{"formula": "activated complex in the gas-phase protolytic reaction between SiF4 and H2O2 that yields SiF3OOH and HF", "case": "singlet path", "xc": "ωB97X-D3(BJ)", "H-F distance (forming bond) [angstrom]": 1.18, "Mayer bond order of the forming H-F bond": 0.45}
{"formula": "the reactant complex of the gas-phase protolysis Pt(CH3O)F5 + CH3OH → Pt(CH3O)2F4 + HF", "case": "triplet", "xc": "ωB97X-D3(BJ)", "distance between the H and F atoms that become bonded in the reaction [angstrom]": 1.14, "bond order (Mayer) of the H–F bond formed on going from reactants to products": 0.50}
{"formula": "transition state for protolytic cleavage in the gas-phase reaction of MoOF4 and (CH3)2NNH2 to form MoO(CH3N(CH3)NH)F3 plus HF", "case": "singlet path", "xc": "ωB97X-D3(BJ)", "H-F distance (forming bond) [angstrom]": 1.19, "Mayer bond order of the forming H-F bond": 0.46}
{"formula": "precursor complex for gas-phase protolysis, MoO2F2 + (CH3)2NNH2 → MoO2(CH3N(CH3)NH)F + HF", "case": "singlet", "xc": "ωB97X-D3(BJ)", "distance between the H and F atoms that become bonded in the reaction [angstrom]": 2.08, "bond order (Mayer) of the H–F bond formed on going from reactants to products": 0.03}
{"formula": "the product complex of the gas-phase protolysis Pt(CH3O)2F4 + CH3OH → Pt(CH3O)3F3 + HF", "case": "triplet", "xc": "ωB97X-D3(BJ)", "distance between the H and F atoms that become bonded in the reaction [angstrom]": 0.95, "bond order (Mayer) of the H–F bond formed on going from reactants to products": 0.89}
{"formula": "product complex (PC) for Rh(NH2)F5 + NH3 → Rh(NH2)2F4 + HF (protolysis, gas phase)", "case": "doublet", "xc": "ωB97X-D3(BJ)", "remark": "spin-contaminated", "distance between the H and F atoms that become bonded in the reaction [angstrom]": 0.97, "bond order (Mayer) of the H–F bond formed on going from reactants to products": 0.86}
{"formula": "reactant-side complex in the gas-phase protolytic ligand exchange ReF6 + (CH3)3CNH2 → Re((CH3)3CNH)F5 + HF", "case": "doublet", "xc": "ωB97X-D3(BJ)", "distance between the H and F atoms that become bonded in the reaction [angstrom]": 2.13, "bond order (Mayer) of the H–F bond formed on going from reactants to products": 0.00}